First-principles data

Compound  Space group  Case  Functional  Remark  Result  experiment
monoclinic ordered Zr0.5Ti0.5O2  P21  -  GGA-PBE  -  atomic volume 11.0 Å³ per atom  -
alpha-PbO  P4/nmm  sheet, 2 layers  HSE06@PBE  -  E_vac − E_VBM 5.02 eV  -
monoclinic Al4SiO8  C2/m  -  LAK  -  calculated widest gap in the density of states around EF 5.328 eV; calculated energy gap between occupied and unoccupied states 5.328 eV  Al4SiO8 (mullite, Pbam): band gap 7.7 eV (single crystal, 2:1-mullite)
Nb2CSn MAX phase  -  carbon-site nitrogen (NC), 12.5% N  GGA-PBEsol  -  average DOS within approximately ±0.4 eV of the Fermi level 0.490 states/eV per atom  -
(111)-oriented cubic Mg2Ge surface  -  7.3 Å film  GGA-PBEsol  -  calculated bandgap energy 0.64 eV  bulk Mg2Ge (antifluorite, Fm-3m): band gap 0.54 eV (298 K)
(110)-oriented CuAu-type NaBi surface  -  7.2 Å film  GGA-PBEsol  -  vacuum work function 3.78 eV  -
ScCuSi  -  (10-10) film, about 11 Å thick (on the ordered crystal's own axes), with Li for the outermost Sc  GGA-PBEsol  -  calculated bandgap energy 0.00 eV  -
trigonal ordered In0.5Ga0.5S  P3m1  two-dimensional structure, 3 layers  PBE+D3(BJ)  -  mean nearest-neighbour distance 2.443 angstrom; thickness t measured between outermost atomic centres 20.73 angstrom; average spacing between neighboring layers 7.892 angstrom  -
InGa3Te2Se2  P3m1  -  r2SCAN+rVV10  -  calculated widest gap in the density of states around EF 0.649 eV; calculated energy gap between occupied and unoccupied states 0.649 eV  -
(010)-oriented monoclinic TiIrSi2 surface  P21/m  8.0 Å film  GGA-PBEsol  -  mean nearest-neighbour distance 2.407 angstrom; slab thickness between the outermost nuclei 6.377 angstrom; shortest interatomic distance 2.311 angstrom  -
rhombohedral ordered PbS0.75Se0.25  R-3m  -  HSE03  -  calculated bandgap energy 0.60 eV  -
orthorhombic In6AlBN2P6  Imm2  -  GGA-PBE  -  mean nearest-neighbour (NN) distance of boron for a coordination number of 4 2.063 angstrom  -
(11-20)-oriented trigonal InAl2N3 surface  P3m1  4.9 Å film  DFT-LDA  -  E_vac − E_VBM 5.20 eV  -
CdMnBr2Cl2  -  sheet  GGA-PBEsol  -  mean nearest-neighbour distance 2.603 angstrom; thickness t measured between outermost atomic centres 3.184 angstrom; a-axis length 3.778 angstrom; unit-cell parameter b 6.640 angstrom; mean nearest-neighbour (NN) distance of chlorine for a coordination number of 3 2.577 angstrom; mean nearest-neighbour (NN) distance of bromine for a coordination number of 3 2.714 angstrom  -
rhombohedral LaN3O6  R3m  lanthanum-site hafnium (HfLa), 1 in 5  GGA-PBEsol  doubtful  ΔE_sub 2.80 eV  -
trigonal ordered Ge0.75Si0.25  P3m1  silicon-site aluminum (AlSi) (site 2 of 2), 1 in 8  GGA-PBEsol  -  calculated energy gap between occupied and unoccupied states 0.000 eV  -